First-principles data

- H-covered Si(111), reaction AsH3(g) + H* → AsH2* + H2(g) (exchange with a surface group; the two bonds swap partners) at a surface Si atom, 1.15 nm² cell: r²SCAN+rVV10 (remark: its k-points omit Γ, so the gap may be too wide) slab HOMO energy vs. vacuum before reaction -5.00 eV, position of the initial slab's lowest empty electronic state relative to E_vac -3.74 eV, energy of the slab's highest occupied state with respect to vacuum after reaction and desorption of any gaseous byproduct -5.01 eV
- F-terminated α-quartz SiO₂(0001) (9.7 F/nm²), etch step (*O)SiF3 + HF(g) + H2O(g) → *OH + H2O(g) + SiF4(g) (HF breaking the last Si-O back bond, with H2O as the proton's relay; once the site has reacted with 1 HF), simulation cell of 1.44 nm²: r²SCAN+rVV10 (remark: one edge is a state of the slab's back) slab HOMO energy vs. vacuum before the reaction step -9.24 eV, lowest unoccupied orbital energy of the initial slab on the absolute vacuum scale -2.68 eV, E_HOMO − E_vac of the slab (after the step, any gaseous product desorbed) -9.00 eV, bottom of the slab's unoccupied states relative to vacuum at the end of the step, with any evolved gas removed -2.51 eV